At the DD-r2SCAN level, interstitial Si in beta-Si3N4 (space group P63/m) (net spin 1 μB at charge -3 and 0 μB at charge -4, in a metastable form at charge -4) (remark: an unsure charge correction) shows a (−3/−4) charge transition level above the VBM of 6.26 eV and a (−3/−4) charge transition level below the CBM of 0.69 eV.
According to r2SCAN+rVV10 on rev-vdW-DF2 geometries, isolated Ag atom on substrate-free 1H-TaS2 single layer with a through-thickness S divacancy, one S atom missing from each face at the same lateral site (remark: not checked against measurements; assumes that the spin changes freely; noisy, as this method makes the sheet falsely magnetic) has a penetration barrier through the sheet from the landing site of 1.75 eV.
According to B2GP-PLYP-D3(BJ)//ωB97X-D3(BJ), the gas-phase dissociative ionization e⁻ + SiCl2(NMe2)2 → SiCl2(NMe2) + NMe2⁺ + 2 e⁻ (remark: not checked against measurements; a ground state's spin is unsure; the ion is taken intact, though it has a lower isomer) has a thermodynamic energy threshold E_thr at 0 K of 12.98 eV.
According to HSE06 on r2SCAN geometries, an O atom (bonded to 2 In and 1 Ga; 2.88 Å from the defect) at an O vacancy holding one H (charge +1; as H on metal; the missing O was bonded to 2 In and 2 Ga; nearest metals Ga at 1.8 Å, Ga at 2.0 Å, In at 2.3 Å, In at 2.4 Å and Ga at 3.4 Å) in amorphous In-Ga-Zn oxide (In:Ga:Zn = 4:1:1) (remark: such values missed their lab check; a learned potential made the glass) has a ¹⁷O quadrupole coupling constant (C_Q) of 3.97 MHz.
According to DFT-HSE06, an interstitial O2 molecule in amorphous In-Ga-Zn oxide (In:Ga:Zn = 2:1:2) (average over sites adjacent to voids) (remark: a learned potential made the glass; not checked against measurements, and a related check on crystals missed) has an effective correlation energy U of 0.30 eV.
At the LAK on r2SCAN geometries level, an O atom (bonded to 1 In, 1 Ga and 2 Zn; 2.82 Å from the defect) at an O vacancy holding two H (charge 0; as two H on metals; the missing O was bonded to 1 In, 1 Ga and 2 Zn; nearest metals Ga at 1.8 Å, Zn at 1.8 Å, Zn at 2.5 Å, In at 2.9 Å and Zn at 3.5 Å) in amorphous In-Ga-Zn-O (In:Ga:Zn = 1:3:6) (remark: such values missed their lab check; a learned potential made the glass; includes a lasting rearrangement of the glass) shows a ¹⁷O quadrupole coupling constant (C_Q) of 2.48 MHz.
According to harmonic transition-state theory on rev-vdW-DF2, the reaction SiHCH3* → SiCH3* + H* on Si-terminated tetragonal MoSi2(112) (remark: this method missed its lab check on barriers; the surface itself rearranges) has a log₁₀(k_−1/s⁻¹), reverse step, per site with θ = 1 for each reacting adsorbate, T = 300 °C of 5.4.
According to r2SCAN-D4//ωB97X-D3(BJ), the gas-phase dissociative ionization e⁻ + OsO2Cl2 → OsOCl2 + O⁺ + 2 e⁻ (remark: not checked against measurements) has a thermodynamic energy threshold E_thr at 0 K of 18.84 eV.
According to scalar-relativistic CCSD(T), an isolated pair of neutral Mg and Kr atoms (lowest electronic state found, head-on collision, by centre-of-mass energy) (remark: not checked against measurements) has a classical turning point at 1000 eV of 0.4826 Å and a classical turning point at 3000 eV of 0.3154 Å.
According to DFT (LDA), P42/nmc tetragonal Hf0.5Zr0.5O2 containing 3.12% lanthanum and 3.12% tantalum on the metal sites (zero pressure, one Hf15Zr15LaTaO64 SQS) (remark: not checked against measurements) has a smallest pseudocubic lattice constant of 5.031 Å, an intermediate axis length of the pseudocubic unit cell of 5.037 Å and a longest pseudocubic lattice parameter of 5.127 Å.
According to DFT-r2SCAN, a Ga atom (bonded to 4 O; 3.71 Å from the defect) at interstitial H (charge +1; as a hydroxyl; nearest metals Zn at 2.2 Å, Ga at 2.3 Å, In at 2.4 Å, In at 2.6 Å and Zn at 2.7 Å) in am-InGaZnO4 (remark: not checked against measurements; a learned potential made the glass; without the cell's charged background, about 0.2 eV higher per unit of positive charge; with the core hole its sign may differ) has an initial-state contribution to the Ga 1s binding energy shift from the average over Ga atoms in the defect-free film of -0.18 eV and an initial-state chemical shift of the Ga 1s XPS binding energy from the same atom's defect-free value of 0.11 eV.
According to DFT-r2SCAN, vacant O site in amorphous In–Ga–Zn oxide (In:Ga:Zn = 2:1:1) (171-atom supercell, sample 6) (remark: a learned potential made the glass; not checked against measurements) has a percolation threshold energy for long-range hopping above the most stable site, charge state +2 of 1.08 eV.
At the rev-vdW-DF2 level, the elementary step Al(C2H5)2Cl* → Al(C2H5)Cl* + C2H5* on θ-CuAl2(001) with Al termination (remark: this method puts whole depositions too far uphill) shows a ΔrE for separately adsorbed species of -0.11 eV.
At the DFT-HSE06 level, an O vacancy near the interface of m-HfO2(001) on a-SiO2 (0.5 Å into the monoclinic HfO2 from interface 2, at a site bonded to 2 Hf + 1 Si) (remark: one site in one model; includes a wider rearrangement of the stack; this method missed its lab check) shows a Fermi level above the monoclinic HfO2 VBM at which charge states +2 and +1 have equal formation energy of 3.20 eV, a (+2/+1) defect level below EC of monoclinic HfO2 of 2.48 eV, a defect level (+2/+1) above EV of a-SiO2 of 3.81 eV, a trap depth below the conduction band of amorphous SiO2, +2/+1 transition of 3.66 eV, a Fermi level above the monoclinic HfO2 VBM at which charge states +1 and 0 have equal formation energy of 3.34 eV and a (+1/0) defect level below EC of monoclinic HfO2 of 2.34 eV.
According to dielectric-dependent range-separated hybrid r2SCAN, F_O in free-standing monolayer SnO (remark: such values missed their lab check) has a (+1/0) charge transition level above the VBM of 3.25 eV, a (+1/0) charge transition level below the CBM of 2.37 eV, an ε(+1/0) vs. vacuum of -3.80 eV, a (0/−1) charge transition level above the VBM of 3.91 eV, a (0/−1) charge transition level below the CBM of 1.71 eV and an ε(0/-1) vs. vacuum of -3.15 eV.
According to optB88-vdW//r2SCAN+rVV10, the reaction [C6H6N]* + Ru(tmm)(CO)3 → [C6H6N]Ru(tmm)(CO)2* + CO (Ru(tmm)(CO)3 = tricarbonyl(trimethylenemethane)ruthenium) at a full inhibitor layer of aniline (bound by aniline + OH* → C6H6N* + H2O; 2.3 per nm²), less one molecule per cell, on hydroxylated m-ZrO2(-111) surface (4.5 bridging OH/nm²) (slab cell with a surface area of 1.33 nm²) (remark: not checked against measurements; the separated products may be too high) has a reaction energy between isolated reactants and isolated products of 0.74 eV.